crystal  system  theory  remark  result
silicon (100)-(2×1) with a single hydrogen on each dimer atom  etch step (*Si)2Si(OH)2 + OH(g) → (*Si)Si(OH)3 + *Si• (OH• breaking the Si-Si back bond; once the site has reacted with 1 H2O), surface unit cell of 1.18 nm²  r²SCAN+rVV10  -  new Si–O bond length in the product 1.62 Å
a-SiO₂ surface, OH coverage 4.1 nm⁻²  reaction O-H* + O-SiHCl2* → (O)2SiHCl* + HCl (later ligand exchange; following O-H* + SiHCl3 → O-SiHCl2* + HCl; the grafted Si is bonded to one O of the surface), surface cell area 1.45 nm²  r²SCAN+rVV10  one patch of a glass that a learned potential made  length of the newly formed Si-O bond in the product 1.64 Å; length of the newly formed H-O bond in the product 0.96 Å
amorphous Si3N4 with 4.3 NH2 and 4.3 NH per nm²  etch step (*N)3SiF + H2O(g) → (*N)2SiF(OH) + *NH (H2O breaking the Si-N back bond), at a site where one Si atom starts bonded to F at 1.59, N at 1.73, N at 1.76, N at 1.78 Å, 1.16 nm² cell  r²SCAN+rVV10  its edge-sharing tetrahedra may be unusually reactive; one patch of a glass that a learned potential made; one site of one small amorphous model; the surface is metastable, as it has a lower form  new Si–O bond length in the product 1.64 Å; new N–H bond length in the product 1.01 Å